DFT results

1. SnS2 on arsenene: HSE06 with r²SCAN's spin-orbit shift theoretical Eg(bottom layer) 2.12 eV, theoretical Eg(top layer) 2.46 eV